Computed values

[r2SCAN+U fit to orders, Monte Carlo] CrMoO3 (R-3, no. 148), transition: Néel: antiferromagnetic ordering temperature T_N by total-energy mapping = 630 K
[r2SCAN+U] MnTaO4 (P2/c, no. 13): total magnetic moment per atom = 0.7 μB/atom
[r2SCAN+U] Fe3CrO6 (R3): largest atomic magnetic moment = 3.92 Bohr magnetons, spontaneous magnetization = 0.00 T, FM stabilisation energy against the most favourable competing order = -197 meV per magnetic atom
[r²SCAN] LuHfNbO6 (P312, no. 149): computed VBM–CBM gap = 3.1 eV
[r2SCAN with spin-orbit coupling] Sr2HfGeO6 (I4/m, no. 87): r2SCAN+SOC band gap = 5.23 eV
[PBEsol+DMFT at 600 K with U = 9.5 eV, J = 1.21 eV and a fixed double counting, paramagnetic] NbCo7 (Fm-3m), u: 9.5, j: 1.21, double counting: fixed, kelvin: 600: energy gap from paramagnetic DMFT = 0.0 eV, mass enhancement m*/m from DFT+DMFT = 3.6, Sommerfeld constant per formula unit calculated within DMFT = 134.7 mJ/(mol K²), largest long-lived local moment along one axis in paramagnetic DMFT = 1.5 Bohr magnetons, largest single-axis instantaneous local moment from dynamical mean-field theory = 2.27 Bohr magnetons
[r2SCAN+rVV10] BiGaO3 (P4mm): total magnetic moment per atom = 0.0 μB/atom
[r²SCAN] Li3SnBi2 (I41/amd): mass density = 6.52 g/cm3, E_compound − E_competing phases = 69 meV atom⁻¹, cohesion energy = 2.45 eV atom⁻¹, N(E_F) = 0.37 per eV per atom
[r²SCAN] Mg2CoH5 (C2/m, no. 12): V/N = 8 Å^3/atom
[r²SCAN] Na2PtHgBi2 (I-42d, no. 122), no spin: G = 16 GPa, modulus of elasticity = 43 GPa
[GGA-PBE] RbCuS (Pnma, no. 62): total magnetic moment per atom = 0.0 μB/atom
[GW (G₀W₀@HSE06)] frankdicksonite (BaF2), start: HSE06: computed VBM–CBM gap = 11.0 eV [expt.: band gap 11.0 eV (cubic fluorite)]